Calculated properties

With r2SCAN, we obtain for the Li-Sn pair (Li_Ga–Sn_Ga) in gallium nitride (charge -1, Cs symmetry, local vibrational mode: the 5th highest of 9, in a phonon gap) (remark: its lab check passed, but had no case like this) a harmonic ¹⁴N → ¹⁵N isotope shift for an N atom 2.04 Å from the defect Li atom of -8.3 cm⁻¹.